DFT results

LiVS3 [Cm, no. 8]
functional: HSE06 hybrid DFT
calculated minimum direct band gap: 2.098 eV